DFT results

compound & system & functional & remark & result \\
\hline
amorphous In-Ga-Zn oxide (In:Ga:Zn = 3:1:1) & O atom (neighbours Ga at 1.91 Å (which has 5 O), Zn at 1.98 Å (4 O), Zn at 2.06 Å (5 O), In at 2.08 Å (6 O); 3.38 Å from the defect) at an O vacancy (charge 0; the missing O was bonded to 2 In and 1 Zn; nearest metals In at 1.7 Å, Zn at 1.8 Å, In at 1.9 Å, In at 3.3 Å and Zn at 3.3 Å) & LAK with a full core hole on r²SCAN geometries & such values missed their lab check; a learned potential made the glass; it may ionize in a larger cell; includes a lasting rearrangement of the glass & O K-edge onset energy relative to that of the same atom in the defect-free cell -0.09 eV; O K-edge absorption centroid shift relative to the same atom without the defect 0.30 eV \\
amorphous InGaZnO4 & O atom (neighbours Ga at 1.91 Å (which has 5 O), Zn at 2.01 Å (5 O), In at 2.08 Å (4 O); 2.61 Å from the defect) at an O vacancy (charge 0; the missing O was bonded to 2 In, 1 Ga and 1 Zn; nearest metals In at 1.8 Å, Zn at 1.9 Å, Ga at 2.2 Å, In at 2.7 Å and Zn at 3.2 Å) & r²SCAN with a full core hole & such values missed their lab check; a learned potential made the glass & O K-edge onset energy relative to that of the same atom in the defect-free cell -0.31 eV; O K-edge absorption centroid shift relative to the same atom without the defect -0.23 eV \\
amorphous In-Ga-Zn oxide (In:Ga:Zn = 5:1:3) & O atom (neighbours In at 2.07 Å (which has 5 O), In at 2.09 Å (6 O), In at 2.20 Å (6 O); 3.6 Å from the defect) at an O vacancy (charge 0; the missing O was bonded to 2 In, 1 Ga and 1 Zn; nearest metals In at 1.6 Å, In at 2.0 Å, Zn at 2.5 Å, Ga at 2.8 Å and Zn at 3.6 Å) & LAK with a full core hole on r²SCAN geometries & such values missed their lab check; a learned potential made the glass & O K-edge onset energy relative to that of the same atom in the defect-free cell -0.60 eV; O K-edge absorption centroid shift relative to the same atom without the defect 0.13 eV \\
amorphous indium-zinc oxide (1:3 In:Zn) & O atom (neighbours In at 2.08 Å (which has 5 O), Zn at 2.12 Å (5 O), Zn at 2.15 Å (4 O), In at 2.21 Å (5 O); 2.87 Å from the defect) at an O vacancy (charge +2; the missing O was bonded to 2 In and 2 Zn; nearest metals In at 1.6 Å, Zn at 2.8 Å, In at 2.8 Å, Zn at 3.2 Å and Zn at 3.2 Å) & r²SCAN with half a core hole & such values missed their lab check; a learned potential made the glass; includes a lasting rearrangement of the glass & O K-edge onset energy relative to that of the same atom in the defect-free cell -0.62 eV; O K-edge absorption centroid shift relative to the same atom without the defect -0.22 eV \\
amorphous InGaZnO_x (In/Ga/Zn molar ratio 5/1/6) & O atom (neighbours In at 2.12 Å (which has 4 O), In at 2.19 Å (5 O), In at 2.26 Å (4 O), In at 2.46 Å (5 O); 2.33 Å from the defect) at an O vacancy (charge 0; the missing O was bonded to 4 In; nearest metals In at 1.5 Å, In at 2.1 Å, In at 2.2 Å, In at 2.6 Å and Zn at 3.7 Å) & r²SCAN with a full core hole & such values missed their lab check; a learned potential made the glass & O K-edge onset energy relative to that of the same atom in the defect-free cell -0.25 eV; O K-edge absorption centroid shift relative to the same atom without the defect -0.03 eV \\
amorphous InGaZnO_x (In/Ga/Zn molar ratio 2/1/1) & O atom (of those within 4 Å) whose 1s level changes most at an O vacancy (charge 0) & LAK with a full core hole on r²SCAN geometries & such values missed their lab check; a learned potential made the glass; some sites may ionize in a larger cell; some sites include a lasting rearrangement of the glass & mean change in the oxygen K-edge X-ray absorption onset energy of the same atom on introducing the defect (16 sites) -0.31 eV; O K-edge absorption onset shift relative to the same atom without the defect, minimum over 16 sites -1.19 eV; displacement of the oxygen K-edge absorption threshold energy from the same atom's defect-free value, maximum over 16 sites 0.25 eV; O K-edge onset shift std. dev. (1σ, 16 sites) 0.34 eV; mean shift of the O K-edge absorption onset for the 3 sites coordinated by 2 In and 1 Ga, relative to the same atom in the defect-free structure -0.35 eV; mean shift of the O K-edge absorption onset for the 4 sites coordinated by 2 In and 1 Zn, relative to the same atom in the defect-free structure -0.66 eV \\
amorphous indium-gallium oxide (1:1 In:Ga) & O atom (neighbours Ga at 1.84 Å (which has 4 O), Ga at 1.88 Å (5 O), In at 2.24 Å (5 O); 3.86 Å from the defect) at an O vacancy (charge +2; the missing O was bonded to 2 In and 1 Ga; nearest metals In at 2.1 Å, In at 2.7 Å, Ga at 3.0 Å, Ga at 3.1 Å and Ga at 3.2 Å) & r²SCAN with half a core hole & such values missed their lab check; a learned potential made the glass; includes a lasting rearrangement of the glass & O K-edge onset energy relative to that of the same atom in the defect-free cell 0.18 eV; O K-edge absorption centroid shift relative to the same atom without the defect 0.42 eV \\
amorphous InGaZnO_x (In/Ga/Zn molar ratio 2/1/2) & O atom (neighbours Zn at 1.93 Å (which has 4 O), In at 2.09 Å (5 O), In at 2.14 Å (6 O); 2.01 Å from the defect) at an O vacancy (charge +2; the missing O was bonded to 2 In and 2 Zn; nearest metals Zn at 1.8 Å, In at 2.3 Å, Zn at 2.9 Å, In at 2.9 Å and Zn at 3.2 Å) & r²SCAN with half a core hole & such values missed their lab check; a learned potential made the glass & O K-edge onset energy relative to that of the same atom in the defect-free cell 0.05 eV; O K-edge absorption centroid shift relative to the same atom without the defect -0.16 eV \\
amorphous indium-zinc oxide (1:1 In:Zn) & O atom (neighbours Zn at 2.05 Å (which has 4 O), In at 2.13 Å (5 O), In at 2.13 Å (5 O), In at 2.14 Å (6 O); 2.67 Å from the defect) at an O vacancy (charge 0; the missing O was bonded to 3 In and 1 Zn; nearest metals Zn at 1.9 Å, In at 2.1 Å, In at 2.2 Å, In at 2.7 Å and Zn at 3.3 Å) & LAK with a full core hole on r²SCAN geometries & such values missed their lab check; a learned potential made the glass; the structure isn't a minimum in HSE06; it may ionize in a larger cell & O K-edge onset energy relative to that of the same atom in the defect-free cell -0.66 eV; O K-edge absorption centroid shift relative to the same atom without the defect -0.07 eV \\
amorphous InGaZnO_x (In/Ga/Zn molar ratio 10/1/1) & O atom (neighbours In at 2.08 Å (which has 6 O), In at 2.18 Å (6 O), In at 2.26 Å (6 O), In at 2.63 Å (5 O); 2.6 Å from the defect) at an O vacancy (charge 0; the missing O was bonded to 2 In and 1 Zn; nearest metals In at 1.7 Å, In at 1.9 Å, Zn at 2.1 Å, In at 3.4 Å and In at 3.5 Å) & r²SCAN with half a core hole & such values missed their lab check; a learned potential made the glass; it may ionize in a larger cell & O K-edge onset energy relative to that of the same atom in the defect-free cell -0.35 eV; O K-edge absorption centroid shift relative to the same atom without the defect -0.22 eV \\
amorphous Ga2O3 & O atom (neighbours Ga at 1.81 Å (which has 3 O), Ga at 1.89 Å (4 O), Ga at 1.97 Å (6 O); 2.83 Å from the defect) at an O vacancy (charge 0; the missing O was bonded to 3 Ga; nearest metals Ga at 1.3 Å, Ga at 1.8 Å, Ga at 1.9 Å, Ga at 3.2 Å and Ga at 3.4 Å) & r²SCAN with half a core hole & such values missed their lab check; a learned potential made the glass; includes a lasting rearrangement of the glass & O K-edge onset energy relative to that of the same atom in the defect-free cell -0.13 eV; O K-edge absorption centroid shift relative to the same atom without the defect 0.15 eV \\
amorphous InGaZnO_x (In/Ga/Zn molar ratio 3/1/2) & O atom (neighbours Ga at 1.87 Å (which has 4 O), Zn at 1.98 Å (4 O), Zn at 1.99 Å (4 O), In at 2.54 Å (4 O); 3.35 Å from the defect) at an O vacancy (charge 0; the missing O was bonded to 2 In and 1 Ga; nearest metals Ga at 1.5 Å, In at 1.8 Å, In at 2.5 Å, Ga at 3.4 Å and Zn at 3.5 Å) & r²SCAN with a full core hole & such values missed their lab check; a learned potential made the glass & O K-edge onset energy relative to that of the same atom in the defect-free cell -0.53 eV; O K-edge absorption centroid shift relative to the same atom without the defect 0.10 eV \\
amorphous InGaZnO_x (In/Ga/Zn molar ratio 4/1/1) & O atom (of those within 4 Å) whose 1s level changes most at an O vacancy (charge +2) & LAK with a full core hole on r²SCAN geometries & such values missed their lab check; a learned potential made the glass; some sites include a lasting rearrangement of the glass & mean shift of the O K-edge absorption onset for the 3 sites coordinated by 2 In and 1 Ga, relative to the same atom in the defect-free structure -0.38 eV; shift of the onset of the O K-edge absorption (relative to the same atom without the defect, mean over the 3 sites where it's bonded to 2 In, 1 Ga and 1 Zn) -0.43 eV; shift of the onset of the O K-edge absorption (relative to the same atom without the defect, mean over the 3 sites where it's bonded to 3 In) -0.21 eV; defect-induced shift of the O K-edge XANES centroid for the same atom (mean of 16 sites) -0.08 eV; lowest value over 16 sites of the oxygen K-edge X-ray absorption centroid shift, referenced to the same atom without the defect -0.40 eV; shift in the centre of gravity of the O K-edge absorption with respect to the same atom in the absence of the defect, maximum across 16 sites 0.73 eV \\
amorphous InGaZnO_x (In/Ga/Zn molar ratio 1/1/2) & O atom (neighbours Zn at 1.96 Å (which has 4 O), In at 2.05 Å (4 O), In at 2.14 Å (5 O); 2.45 Å from the defect) at an O vacancy (charge +2; the missing O was bonded to 2 In and 1 Ga; nearest metals In at 2.2 Å, Ga at 2.5 Å, In at 2.5 Å, Zn at 3.4 Å and In at 3.9 Å) & r²SCAN with a full core hole & such values missed their lab check; a learned potential made the glass; includes a lasting rearrangement of the glass & O K-edge onset energy relative to that of the same atom in the defect-free cell -0.14 eV; O K-edge absorption centroid shift relative to the same atom without the defect -0.22 eV \\
amorphous InGaZnO_x (In/Ga/Zn molar ratio 1/1/4) & O atom (of a hydroxyl; neighbours Ga at 1.94 Å (which has 5 O), Zn at 2.03 Å (4 O); H at 0.968 Å; 0.97 Å from the defect) at interstitial H (charge +1; as a hydroxyl; nearest metals Ga at 2.5 Å, Zn at 2.5 Å, Zn at 2.6 Å, Zn at 2.7 Å and In at 2.8 Å) & r²SCAN with a full core hole & such values missed their lab check; a learned potential made the glass & O K-edge onset energy relative to that of the same atom in the defect-free cell 1.29 eV; O K-edge absorption centroid shift relative to the same atom without the defect 0.76 eV \\
amorphous InGaZnO_x (In/Ga/Zn molar ratio 1/3/6) & O atom (neighbours Ga at 1.82 Å (which has 4 O), Ga at 1.84 Å (4 O), Zn at 2.12 Å (4 O); 2.24 Å from the defect) at an O vacancy (charge +2; the missing O was bonded to 1 Ga and 3 Zn; nearest metals Zn at 1.9 Å, Zn at 2.4 Å, Ga at 2.8 Å, Zn at 3.0 Å and Zn at 3.1 Å) & r²SCAN with half a core hole & such values missed their lab check; a learned potential made the glass & O K-edge onset energy relative to that of the same atom in the defect-free cell -0.32 eV; O K-edge absorption centroid shift relative to the same atom without the defect -0.49 eV \\
amorphous In2O3 & O atom (of a hydroxyl; neighbours In at 2.14 Å (which has 6 O), In at 2.17 Å (6 O), In at 2.20 Å (5 O); H at 1.044 Å; 1.04 Å from the defect) at interstitial H (charge +1; as a hydroxyl; nearest metals In at 2.5 Å, In at 2.6 Å, In at 2.7 Å, In at 2.7 Å and In at 2.7 Å) & r²SCAN with half a core hole & such values missed their lab check; a learned potential made the glass & O K-edge onset energy relative to that of the same atom in the defect-free cell 1.48 eV; O K-edge absorption centroid shift relative to the same atom without the defect 2.20 eV \\
amorphous InGaZnO_x (In/Ga/Zn molar ratio 4/2/3) & O atom (of a hydroxyl; neighbours Zn at 1.97 Å (which has 4 O), In at 2.15 Å (5 O), Zn at 2.24 Å (4 O); H at 1.005 Å; 1.0 Å from the defect) at interstitial H (charge +1; as a hydroxyl; nearest metals Zn at 2.4 Å, In at 2.5 Å, Zn at 2.6 Å, In at 2.7 Å and Ga at 3.0 Å) & r²SCAN with half a core hole & such values missed their lab check; a learned potential made the glass & O K-edge onset energy relative to that of the same atom in the defect-free cell 2.09 eV; O K-edge absorption centroid shift relative to the same atom without the defect 1.38 eV \\
amorphous InGaZnO_x (In/Ga/Zn molar ratio 1/2/1) & O atom (neighbours Ga at 1.81 Å (which has 4 O), Zn at 1.95 Å (4 O), In at 2.28 Å (4 O); 3.19 Å from the defect) at an O vacancy (charge 0; the missing O was bonded to 1 In and 2 Ga; nearest metals Ga at 1.4 Å, In at 1.7 Å, Ga at 2.9 Å, Zn at 3.3 Å and Ga at 3.4 Å) & LAK with a full core hole on r²SCAN geometries & such values missed their lab check; a learned potential made the glass & O K-edge onset energy relative to that of the same atom in the defect-free cell -0.46 eV; O K-edge absorption centroid shift relative to the same atom without the defect 0.04 eV \\
amorphous InGaZnO_x (In/Ga/Zn molar ratio 1/3/2) & O atom (of a hydroxyl; neighbours Ga at 1.88 Å (which has 4 O), Zn at 1.97 Å (4 O), Zn at 2.39 Å (5 O); H at 0.981 Å; 0.98 Å from the defect) at interstitial H (charge +1; as a hydroxyl; nearest metals Ga at 2.3 Å, Zn at 2.4 Å, Zn at 2.7 Å, Zn at 2.7 Å and Ga at 3.2 Å) & LAK with a full core hole on r²SCAN geometries & such values missed their lab check; a learned potential made the glass & O K-edge onset energy relative to that of the same atom in the defect-free cell 2.28 eV; O K-edge absorption centroid shift relative to the same atom without the defect 0.82 eV \\
amorphous In-Ga oxide (In:Ga = 3:1) & O atom (of those within 4 Å) whose 1s level changes most at an O vacancy (charge 0) & LAK with a full core hole on r²SCAN geometries & such values missed their lab check; a learned potential made the glass; some sites may ionize in a larger cell; some sites aren't minima in HSE06; some sites include a lasting rearrangement of the glass & mean change in the oxygen K-edge X-ray absorption onset energy of the same atom on introducing the defect (14 sites) -0.32 eV; O K-edge absorption onset shift relative to the same atom without the defect, minimum over 14 sites -0.92 eV; displacement of the oxygen K-edge absorption threshold energy from the same atom's defect-free value, maximum over 14 sites 0.42 eV; O K-edge onset shift std. dev. (1σ, 14 sites) 0.37 eV; mean shift of the O K-edge absorption onset for the 5 sites coordinated by 2 In and 1 Ga, relative to the same atom in the defect-free structure -0.30 eV; shift of the onset of the O K-edge absorption (relative to the same atom without the defect, mean over the 4 sites where it's bonded to 3 In) -0.39 eV \\